Simulation summary

Calculations on orthorhombic CaPbHf2O6 [Imm2] with HSE06 hybrid DFT yield a theoretical bandgap energy of 4.49 eV.